DFT results

trigonal titanium iridium silicide TiIrSi (P31m, no. 157) | r2SCAN+rVV10 | density of states within about 0.4 eV of the Fermi level 0.570 states/eV per atom
monoclinic ordered GeMgSe₀.₅STe₀.₅ (Cm, no. 8) | WC | mean electron effective mass 0.37 m_e
cubic ordered Hf₀.₅Zr₀.₅V₂ (F4̄3m, no. 216) | MN15-L | density of states within about 0.4 eV of the Fermi level 1.897 states/eV per atom
orthorhombic Pt-Ag compound Pt₇Ag₅ (Pmm2, no. 25), Zn(Pt) (site 1 of 5), 1 in 21 | r2SCAN+SOC (remark: doubtful: it includes the strain energy of another functional's geometry) | substitution energy -0.82 eV
monoclinic Pd-In-Sn compound Pd₃InSn₂ (C2/m, no. 12), Zn(In), 1 in 6 | DFT-r2SCAN | lattice constant a 7.079 Å | lattice constant b 12.10 Å | lattice constant c 5.587 Å | mean distance from the doped site to its 6 nearest neighbours 2.625 Å | change in volume per atom -1.064 %
monoclinic Tl₂HSBr(100) surface (P2₁/m, no. 11), 18.0 Å film | HSEsol | calculated smallest direct gap 2.539 eV
tetragonal Ti-Nb-Rh-In compound TiNbRh₆In₄ (I4/mmm, no. 139) | DFT-PBEsol | volume 16.0 Å³/atom
monoclinic barium lanthanum titanium oxide Ba₂LaTi₃O₉ (P2/m, no. 10), Nb(Ti) (site 2 of 2), 1 in 6 | DFT-PBEsol | density of states within about 0.4 eV of the Fermi level 0.243 states/eV per atom
hexagonal Ce-Co-Sn compound Ce₆CoSn₂ (P6̄2m, no. 189) | DFT-PBEsol | density of states within about 0.4 eV of the Fermi level 3.788 states/eV per atom | highest zone-centre vibration of the computed cell 167.2 cm⁻¹
tetragonal Ir-Rh-In compound IrRh₄In₅(101) surface (P4/mmm, no. 123), 12.2 Å film | DFT-r2SCAN | mean distance to the nearest neighbour 2.712 Å | distance between the film's outermost nuclei 11.53 Å | shortest distance between two atoms 2.619 Å
tetragonal palladium nickel germanide PdNiGe (P4/nmm, no. 129), Bi(Pd), 1 in 8 | MS-B86bl (remark: doubtful: it includes the strain energy of another functional's geometry) | substitution energy 3.75 eV
cubic Pd-Au-Bi compound Pd₂AuBi (Fm3̄m, no. 225), Pb(Bi), 1 in 8 | DFT-HSE06 | density of states within about 0.4 eV of the Fermi level 0.251 states/eV per atom
triclinic AlPS₃Se (P1, no. 1), Co(Al), 1 in 6 | DFT-PBEsol | substitution energy 2.67 eV
trigonal KNaPH(112̄0) surface (P3m1, no. 156), 12.4 Å film | HISS | electron affinity 1.36 eV
tetragonal lanthanum rhodium germanide LaRhGe(110) surface (I4₁md, no. 109), 6.1 Å film | HISS+SOC | density of states within about 0.2 eV of the Fermi level 0.433 states/eV per atom
tetragonal Mg-Pt compound MgPt₂ (I4₁/amd, no. 141), Pb(Mg), 1 in 8 | DFT (LDA) (remark: doubtful: it includes the strain energy of another functional's geometry) | substitution energy 2.05 eV